Computed values

r2SCAN meta-GGA run on C dopant in an asymmetrical Σ9 [1-10] (111)/(-1-15) tilt grain boundary of FCC Cu, 1 solute atom per 1.00 nm² (remark: not checked against measurements) finished: ΔE_seg,FS from interstitial bulk Cu, minimum-energy site on either fracture surface, negative if bound = -1.04 eV